Calculated properties

formula; system; functional; result
gaseous LaCl3(NH2Me); -; PBE0-D3(BJ); "central-atom-to-ligand La-Cl distance 2.610 Å; central-atom-to-ligand La-N distance 2.582 Å; IAO charge on the central La 1.13 e; net atomic charge of the central lanthanum atom by Bader partitioning 2.10 e"
gaseous LaCl2(OiPr)⁺; doublet, cation of: dichloro(isopropoxo)lanthanum; ωB97X-D3(BJ); "distance from central La to ligand Cl 2.532 Å; d(La–O) 2.416 Å; bond angle ∠(Cl–La–Cl) 111 deg; narrowest Cl–La–O angle 93 deg; maximum Cl–La–O valence angle 99 deg"
gaseous LaCl2(OtBu); -; PBE0-D3(BJ); "central-atom-to-ligand La-Cl distance 2.615 Å; central-atom-to-ligand La-O distance 2.069 Å; IAO charge on the central La 1.21 e; net atomic charge of the central lanthanum atom by Bader partitioning 2.12 e"
gaseous LaCl⁻; doublet, anion of: lanthanum monochloride; ωB97X-D3(BJ); d(La–Cl) 2.641 Å
gaseous LaCl2I; -; PBE0-D3(BJ); "central-atom-to-ligand La-Cl distance 2.563 Å; central-atom-to-ligand La-I distance 2.970 Å; IAO charge on the central La 1.13 e; net atomic charge of the central lanthanum atom by Bader partitioning 2.05 e"
gaseous LaCl3; name: lanthanum trichloride; ωB97X-D3(BJ); "distance from central La to ligand Cl 2.593 Å; bond angle ∠(Cl–La–Cl) 119 deg"
gaseous LaCl2(SH); name: dichloro(sulfanyl)lanthanum; ωB97X-D3(BJ); "distance from central La to ligand Cl 2.600 Å; d(La–S) 2.677 Å; bond angle ∠(Cl–La–Cl) 124 deg; narrowest Cl–La–S angle 116 deg; maximum Cl–La–S valence angle 119 deg"